DFT results

the gas-phase dissociative electron attachment e⁻ + BMe2Et → BMeEt + CH3⁻ by CCSD(T)//ωB97X-D3(BJ) (remark: not checked against measurements) => 0 K thermochemical limit for the reaction 4.34 eV
Si–O bond cleavage by aqueous HF$_{2}$⁻ in the low-k organosilicate cluster model Si(CH$_{3}$)$_{3}$-OH, 3 additional explicit water molecules, 1 M etchant, direct pathway without adduct formation by B3LYP-D4/C-PCM (remark: this method missed its lab check) => Gibbs energy change at 25 °C on going from the structure at the foot of the ωB97M-V barrier to the one at its top 89.9 kJ/mol